At the RPBE//rev-vdW-DF2 level, the reaction SiHN(C(CH3)(NCH3))(CH3)* → SiN(C(CH3)(NCH3))(CH3)* + H* on Ir(111) (remark: not checked against measurements) shows a reaction energy E_rxn, non-interacting separate adsorbates of -0.26 eV.
According to optB88-vdW//r2SCAN+rVV10, the reaction O-[C3H9Si]* + MoO2Cl2 → O-MoOCl2(O[C3H9Si])* at a full inhibitor layer of (dimethylamino)trimethylsilane (bound by SiMe3(NMe2) + H* → SiC3H9* + C2H7N; 2.0 per nm²), less one molecule per cell, on beta-Si3N4 (0001) with 6.0 OH and 6.0 NH groups per nm² (cell footprint 1.50 nm²) (remark: not checked against measurements; the slab has a lower form) has an adsorbed-product state energy with respect to the isolated reactants of -0.47 eV.
According to ωB97M-V//r2SCAN+rVV10, the reaction O-H* + Ru(dmbd)(CO)3 → O-Ru(CO)3(dmbd·H)* (Ru(dmbd)(CO)3 = tricarbonyl(2,3-dimethylbutadiene)ruthenium) on methylated a-SiO2 slab modeling SiOCH, bearing 2.8 Si-CH3 groups and 1.4 OH groups per nm² (cell footprint 1.45 nm²) (remark: not checked against measurements; one patch of a glass that a learned potential made; the slab may have a lower form) has an adsorbed-product state energy with respect to the isolated reactants of -0.73 eV.
At the r2SCAN+rVV10//rev-vdW-DF2 level, the reaction cyclo[CH(SiI3)CHCHCHCH]* → (Cp)* + SiI3* on Si-terminated NiSi2(111) (remark: not checked against measurements) shows a reaction energy E_rxn, non-interacting separate adsorbates of -0.30 eV.
According to RPBE//rev-vdW-DF2, the reaction CH2CHCH* → CHCHCH* + H* on Ni-terminated δ-Ni2Si(100) (axes b < a < c) (remark: not checked against measurements) has a reaction energy E_rxn, non-interacting separate adsorbates of 0.14 eV.
According to rev-vdW-DF2, the reaction Al(CH3)2ClF* → Al(CH3)ClF* + CH3* on Al-terminated RuAl(100) (remark: this method puts whole depositions too far uphill) has a reaction energy E_rxn, non-interacting separate adsorbates of -0.11 eV.
According to r2SCAN+rVV10//rev-vdW-DF2, the reaction Ru(hfac)2(CO)2* + O* → Ru(hfac)(CO)2* + CF3C(O)2CHC(CF3)O* on Ru(0001) (hfac: hexafluoroacetylacetonate) (remark: this method puts whole depositions too far uphill) has a reaction energy E_rxn, non-interacting separate adsorbates of -0.38 eV.
According to rev-vdW-DF2, the conversion of (acac)Al(CH3CH(CH2)CH3)2* to (acac)Al(CH3CH(CH2)CH3)* plus CH3CH(CH2)CH3* on CoAl(110) terminated by both Al and Co atoms (acac: acetylacetonate) (remark: this method puts whole depositions too far uphill; the program warned about an electronic state) has a reaction energy E_rxn, non-interacting separate adsorbates of -0.72 eV.
According to HSE06-D3(BJ)//r2SCAN+rVV10, the reaction O-H* + HfCpCl3 → O-Hf(C5H5)Cl2* + HCl (HfCpCl3 = trichloro(cyclopentadienyl)hafnium) at a full inhibitor layer of (dimethylamino)trimethylsilane (bound by SiMe3(NMe2) + H* → SiC3H9* + C2H7N; 2.5 per nm²) on a-HfO2 (6.7 OH/nm²) (cell footprint 1.19 nm²) (remark: not checked against measurements; one patch of a glass that a learned potential made) has a reaction energy including product desorption, relative to the separated reactants of -0.06 eV.
According to HSE06-D3(BJ)//r2SCAN+rVV10, the reaction O-H* + O-SiH(NMe2)2* → (O)2SiH(NMe2)* + HNMe2 (later ligand exchange; following O-H* + SiH(NMe2)3 → O-SiH(NMe2)2* + HNMe2; the grafted Si is bonded to one O of the surface) on a-InGaZnO4 with 6.9 OH/nm² (cell cross-section 1.16 nm² parallel to the surface) (remark: not checked against measurements; may be largely strain; one patch of a glass that a learned potential made) has a net reaction energy to the desorbed, separated products of 1.24 eV, a ΔEr to the adsorbed product state, prior to desorption of 0.58 eV and an energy of desorption of the gaseous product of 0.65 eV.
According to RPBE//r2SCAN+rVV10, the reaction SiH3* + H* → SiH2* + H2(g) (elimination from an adsorbed fragment; the group's H leaves with the other site's H, and its Si atom bonds to that site) at an atom of a step's edge and a top atom bonded to it (Si-SiH3 and C-H) on stepped 4H-SiC(000-1) surface with bilayer steps, H-terminated except at the reaction site (cell cross-section 2.62 nm² parallel to the surface) (remark: not checked against measurements) has a net reaction energy to the desorbed, separated products of 1.80 eV, a ΔEr to the adsorbed product state, prior to desorption of 1.83 eV and an energy of desorption of the gaseous product of -0.03 eV.
According to rev-vdW-DF2, the surface reaction Co(CO)(NO)_ads → Co(NO)_ads + CO_ads at the Co/Si-terminated (100) surface of CoSi (remark: this method puts whole depositions too far uphill) has a reaction energy E_rxn, non-interacting separate adsorbates of 0.10 eV.
According to RPBE//rev-vdW-DF2, the elementary step COOH* + * → CO* + OH* on Mo(110) (remark: not checked against measurements) has a reaction energy E_rxn, non-interacting separate adsorbates of -1.15 eV.
At the rev-vdW-DF2 level, CH3CHCH2* dissociation to CH2CHCH2* + H* on the RhAl(110) surface exposing both Al and Rh (remark: not checked against measurements) shows a reaction energy E_rxn, non-interacting separate adsorbates of -0.12 eV.
According to HSE06-D3(BJ)//r2SCAN+rVV10, the reaction O-H* + SiHCl3 → O-SiCl3* + H2 on a-Al2O3 (7.2 OH/nm²) (cell footprint 1.11 nm²) (remark: not checked against measurements; one patch of a glass that a learned potential made; other bonds change too; the slab has a lower form) has an adsorbed-product state energy with respect to the isolated reactants of -1.41 eV, a reaction energy including product desorption, relative to the separated reactants of -1.38 eV and an energy required to desorb the gaseous product of 0.04 eV.
At the optB88-vdW//rev-vdW-DF2 level, *SiHI2 → *SiHI + *I on t-WSi2(112) (tetragonal phase, Si-terminated) (remark: not checked against measurements) shows a reaction energy E_rxn, non-interacting separate adsorbates of -0.47 eV.
According to optB88-vdW//r2SCAN+rVV10, the reaction MoCl5 → MoCl4* + Cl* at a full inhibitor layer of HCOOH (bound by HCOOH → CHO2* + ½ H2; 7.4 per nm²) on clean W(110) (cell footprint 1.48 nm²) (remark: not checked against measurements; the inhibitors move aside, over an unknown barrier) has an adsorbed-product state energy with respect to the isolated reactants of -1.26 eV.
At the r2SCAN+rVV10//rev-vdW-DF2 level, CHCHCHO(ads) → CHCHCO(ads) + H(ads) on the Cu(111) surface (remark: not checked against measurements) shows a reaction energy E_rxn, non-interacting separate adsorbates of 0.43 eV.
At the HSE06-D3(BJ)//r2SCAN+rVV10 with a ωB97M-V cluster correction level, the reaction Al(CH3)3(g) → Al(CH3)2* + CH3* (dissociative adsorption) at the two atoms of one dimer (bare Si and bare Si) on Cl-terminated Si(001)-2×1 (except at the reaction site) (calculated in a cell of 2.36 square nanometers) (remark: not checked against measurements) shows an E_rxn of the product vs. separated reactants of -2.94 eV.
At the optB88-vdW//rev-vdW-DF2 level, the reaction NiO(dmap)* → NiO* + dmap* on Ni(111) (dmap: 1-dimethylamino-2-propoxide) (remark: this method puts whole depositions too far uphill) shows a reaction energy E_rxn, non-interacting separate adsorbates of 0.66 eV.
At the RPBE//r2SCAN+rVV10 level, the reaction GeH2* → Ge* + H2(g) (elimination from an adsorbed fragment; the group's H leaves with one of its own H atoms) bridging the two atoms of one dimer (Ge and Ge) on otherwise unpassivated Si(001)-(2×1) with Ge in the topmost layer (cell cross-section 2.36 nm² parallel to the surface) (remark: not checked against measurements; the surface rearranged as it relaxed) shows a net reaction energy to the desorbed, separated products of 0.24 eV, a ΔEr to the adsorbed product state, prior to desorption of 0.26 eV and an energy of desorption of the gaseous product of -0.02 eV.
According to r2SCAN+rVV10//rev-vdW-DF2, CH3F* dissociation to CH3* + F* on the TiN(100) surface exposing both N and Ti (remark: not checked against measurements) has a reaction energy E_rxn, non-interacting separate adsorbates of -2.09 eV.
According to RPBE//rev-vdW-DF2, the reaction CpH* → (Cp)* + H* on Ni/Si-terminated NiSi(010) (axes b < a < c) (remark: not checked against measurements) has a reaction energy E_rxn, non-interacting separate adsorbates of 0.05 eV.
At the r2SCAN+rVV10//rev-vdW-DF2 level, splitting of chemisorbed MoOCl into adsorbed MoO and a chlorine adatom on Si-terminated Mo5Si3(110) (remark: this method puts whole depositions too far uphill) shows a reaction energy E_rxn, non-interacting separate adsorbates of 0.19 eV.
At the rev-vdW-DF2 on r2SCAN+rVV10 geometries level, the reaction Zr-O + NH3 → Zr-NH2 + H-O of one molecule with one Zr-O bond in a-ZrO2 (attack at the Zr of one ZrO7 unit, 2.05 Å bond taken as typical, leaving O shared by 3 Zr at 98° and 140° to this bond) (remark: the same calculation in r2SCAN+rVV10 missed its lab check on reaction energies; a learned potential made the glass; other bonds change too; the search is unsure in glasses with a metal; the attacked bond doesn't fully break; includes a lasting rearrangement of the glass) shows a reaction energy ΔE referenced to the isolated molecule and the bare glass, negative if favorable of 2.01 eV.
At the rev-vdW-DF2 level, the ligand dissociation step *Al(N(CH3)2)3 → *Al(N(CH3)2)2 + *N(CH3)2 over the Al–Ir-terminated IrAl (110) facet (remark: this method puts whole depositions too far uphill) shows a reaction energy E_rxn, non-interacting separate adsorbates of -0.18 eV.
At the HSE06-D3(BJ)//r2SCAN+rVV10 level, the reaction Cl* + H* → HCl(g) (recombinative desorption) at the two atoms of one dimer (Si-Cl and Sn-H) on Si(001)-(2×1):H surface, apart from the reacting sites (cell cross-section 2.36 nm² parallel to the surface) (remark: not checked against measurements) shows a net reaction energy to the desorbed, separated products of 2.29 eV, a ΔEr to the adsorbed product state, prior to desorption of 1.95 eV and an energy of desorption of the gaseous product of 0.34 eV.
According to r2SCAN+rVV10, the reaction MoOF4 → MoOF3* + F* on amorphous WO3 with 4.1 OH per nm² (a model of tungsten's native oxide) (1.46 nm² cell) (remark: not checked against measurements; one patch of a glass that a learned potential made; other bonds change too) has an adsorbed-product state energy with respect to the isolated reactants of -0.90 eV.
According to r2SCAN+rVV10//rev-vdW-DF2, CH2COH(ads) → CHCOH(ads) + H(ads) on the Rh(111) surface (remark: not checked against measurements; the slab's lower magnetic state isn't used) has a reaction energy E_rxn, non-interacting separate adsorbates of -0.51 eV.
According to RPBE//rev-vdW-DF2, dissociation of adsorbed CH2CCHC into CHCCHC* and H* on Al-terminated θ-CuAl2(001) (remark: not checked against measurements; the surface itself rearranges) has a reaction energy E_rxn, non-interacting separate adsorbates of 0.86 eV.
According to optB88-vdW//rev-vdW-DF2, CH3CH2CH2CH2* dissociation to CH3CH2CH2CH* + H* on the NiAl(110) surface exposing both Al and Ni (remark: not checked against measurements) has a reaction energy E_rxn, non-interacting separate adsorbates of 0.39 eV.
According to RPBE//rev-vdW-DF2, the reaction CH3CCH3* → CH3CCH2* + H* on Al-terminated Al3Ti(110) (remark: not checked against measurements) has a reaction energy E_rxn, non-interacting separate adsorbates of 0.43 eV.